First-principles data

According to transition-state theory on RPBE with r²SCAN+rVV10's prefactor, a single Al adatom at a square-microfacet (A-type) step on the Re(0001) surface (remark: the same calculation in r2SCAN+rVV10 missed its lab check on barriers) has an interlayer mass-transport rate per path, hopping mechanism, downward, at 25 °C of 2.3e+07 s⁻¹, an interlayer mass-transport rate per path, hopping mechanism, downward, at 100 °C of 2.5e+08 s⁻¹, an interlayer mass-transport rate per path, hopping mechanism, downward, at 250 °C of 3.9e+09 s⁻¹ and an interlayer mass-transport rate per path, hopping mechanism, downward, at 400 °C of 1.8e+10 s⁻¹.
At the transition-state theory on RPBE with r²SCAN+rVV10's prefactor level, an isolated Ru atom adsorbed at the B-type ledge of Au(111) (triangular microfacet geometry) (remark: the same calculation in r2SCAN+rVV10 missed its lab check on barriers; a lower site may have been missed; the adatom is metastable, as it's lower once it enters or rearranges the surface) shows an interlayer mass-transport rate per path, hopping mechanism, downward, at 25 °C of 1.2e+07 s⁻¹, an interlayer mass-transport rate per path, hopping mechanism, downward, at 100 °C of 1.4e+08 s⁻¹, an interlayer mass-transport rate per path, hopping mechanism, downward, at 250 °C of 2.3e+09 s⁻¹ and an interlayer mass-transport rate per path, hopping mechanism, downward, at 400 °C of 1.1e+10 s⁻¹.
According to transition-state theory on PBEsol, an isolated Fe atom adsorbed at the B-type ledge of Rh(111) (triangular microfacet geometry) (remark: the same calculation in r2SCAN+rVV10 missed its lab check on barriers) has an interlayer mass-transport rate per path, hopping mechanism, downward, at 25 °C of 4.5 s⁻¹, an interlayer mass-transport rate per path, hopping mechanism, downward, at 100 °C of 1000 s⁻¹, an interlayer mass-transport rate per path, hopping mechanism, downward, at 250 °C of 510000 s⁻¹ and an interlayer mass-transport rate per path, hopping mechanism, downward, at 400 °C of 1.6e+07 s⁻¹.
According to transition-state theory on RPBE with PBEsol's prefactor, a single Cu adatom at a square-microfacet (A-type) step on the Ti(0001) surface (remark: the same calculation in r2SCAN+rVV10 missed its lab check on barriers) has an interlayer mass-transport rate per path, hopping mechanism, downward, at 25 °C of 250 s⁻¹, an interlayer mass-transport rate per path, hopping mechanism, downward, at 100 °C of 25000 s⁻¹, an interlayer mass-transport rate per path, hopping mechanism, downward, at 250 °C of 4.5e+06 s⁻¹ and an interlayer mass-transport rate per path, hopping mechanism, downward, at 400 °C of 8.1e+07 s⁻¹.
According to transition-state theory on PBEsol with r²SCAN+rVV10's prefactor, an isolated Ti atom adsorbed at the B-type ledge of Cu(111) (triangular microfacet geometry) (remark: the same calculation in r2SCAN+rVV10 missed its lab check on barriers) has an interlayer mass-transport rate per path, hopping mechanism, downward, at 25 °C of 0.0012 s⁻¹, an interlayer mass-transport rate per path, hopping mechanism, downward, at 100 °C of 1.3 s⁻¹, an interlayer mass-transport rate per path, hopping mechanism, downward, at 250 °C of 3800 s⁻¹ and an interlayer mass-transport rate per path, hopping mechanism, downward, at 400 °C of 310000 s⁻¹.
According to transition-state theory on PBEsol with r²SCAN+rVV10's prefactor, a stepped Ag(100) surface with a single Ru adatom at a close-packed step (remark: the same calculation in r2SCAN+rVV10 missed its lab check on barriers; the adatom is metastable, as it's lower once it enters or rearranges the surface) has an interlayer mass-transport rate per path, hopping mechanism, downward, at 25 °C of 7.5e-11 s⁻¹, an interlayer mass-transport rate per path, hopping mechanism, downward, at 100 °C of 2.8e-06 s⁻¹, an interlayer mass-transport rate per path, hopping mechanism, downward, at 250 °C of 0.46 s⁻¹ and an interlayer mass-transport rate per path, hopping mechanism, downward, at 400 °C of 360 s⁻¹.
According to transition-state theory on RPBE, a stepped Ni(100) surface with a single Sn adatom at a close-packed step (remark: the same calculation in r2SCAN+rVV10 missed its lab check on barriers) has an interlayer mass-transport rate per path, hopping mechanism, downward, at 25 °C of 0.71 s⁻¹, an interlayer mass-transport rate per path, hopping mechanism, downward, at 100 °C of 230 s⁻¹, an interlayer mass-transport rate per path, hopping mechanism, downward, at 250 °C of 160000 s⁻¹ and an interlayer mass-transport rate per path, hopping mechanism, downward, at 400 °C of 6.1e+06 s⁻¹.
At the transition-state theory on r²SCAN+rVV10 level, a stepped Ir(100) surface with a single Ti adatom at a close-packed step (remark: this method missed its lab check on barriers) shows an interlayer mass-transport rate per path, hopping mechanism, downward, at 25 °C of 5.4e-15 s⁻¹, an interlayer mass-transport rate per path, hopping mechanism, downward, at 100 °C of 1.3e-09 s⁻¹, an interlayer mass-transport rate per path, hopping mechanism, downward, at 250 °C of 0.0018 s⁻¹ and an interlayer mass-transport rate per path, hopping mechanism, downward, at 400 °C of 4.6 s⁻¹.
At the transition-state theory on r²SCAN+rVV10 level, an isolated Bi atom adsorbed at the B-type ledge of Zn(0001) (triangular microfacet geometry) (remark: this method missed its lab check on barriers; the adatom is metastable, as it's lower once it enters or rearranges the surface) shows an interlayer mass-transport rate per path, hopping mechanism, downward, at 25 °C of 1.7 s⁻¹, an interlayer mass-transport rate per path, hopping mechanism, downward, at 100 °C of 440 s⁻¹, an interlayer mass-transport rate per path, hopping mechanism, downward, at 250 °C of 250000 s⁻¹ and an interlayer mass-transport rate per path, hopping mechanism, downward, at 400 °C of 8.4e+06 s⁻¹.
According to transition-state theory on r²SCAN+rVV10 with PBEsol's prefactor, a single Mn adatom at a square-microfacet (A-type) step on the Pd(111) surface (remark: this method missed its lab check on barriers; the slab's magnetism may be an artefact) has an interlayer mass-transport rate per path, hopping mechanism, downward, at 25 °C of 430 s⁻¹, an interlayer mass-transport rate per path, hopping mechanism, downward, at 100 °C of 39000 s⁻¹, an interlayer mass-transport rate per path, hopping mechanism, downward, at 250 °C of 6.5e+06 s⁻¹ and an interlayer mass-transport rate per path, hopping mechanism, downward, at 400 °C of 1.1e+08 s⁻¹.
At the transition-state theory on RPBE with PBEsol's prefactor level, a stepped Ta(110) surface with a single In adatom at a close-packed step (remark: the same calculation in r2SCAN+rVV10 missed its lab check on barriers) shows an interlayer mass-transport rate per path, hopping mechanism, downward, at 25 °C of 28000 s⁻¹, an interlayer mass-transport rate per path, hopping mechanism, downward, at 100 °C of 1e+06 s⁻¹, an interlayer mass-transport rate per path, hopping mechanism, downward, at 250 °C of 5.9e+07 s⁻¹ and an interlayer mass-transport rate per path, hopping mechanism, downward, at 400 °C of 5.7e+08 s⁻¹.